Task: estimate the rVV10 result for Sn₂BiNbO₆ [R3] (remark: without LO-TO splitting).
Answer: highest zone-center phonon frequency 665 cm-1

Task: estimate the GGA-PBEsol result for In₇N₃Sb₄ [R3] (remark: without LO-TO splitting).
Answer: highest zone-center phonon frequency 478 cm-1

Q: What does r2SCAN meta-GGA give for Al3P2As [P-4m2] (at 1 GPa) (remark: without LO-TO splitting)?
A: The highest zone-center phonon frequency is 480 cm-1.

Q: What does GGA-PBEsol give for BiTeO [I4/mmm] (remark: without LO-TO splitting)?
A: The highest zone-center phonon frequency is 352 cm-1.